First-principles data

With HSE06, we obtain for the (101) surface of Ag2HgI4 (space group I-42m) (17.0 Å film) a surface energy of 0.07 J/m².
Calculations on MoTi(010) (space group Pmmn) (7.9 Å slab) with GGA-PBEsol yield a surface energy of 2.75 J/m².
Calculations on ThCr2Si2-type Ir2TbSi2(100) (8.1 Å slab) with r²SCAN (remark: doubtful: it includes the strain energy of another functional's geometry) yield a surface energy of 2.19 J/m².
With r²SCAN, we obtain for Ni2Ti6N(100) (space group C2/m) (5.0 Å slab) a surface energy of 2.52 J/m².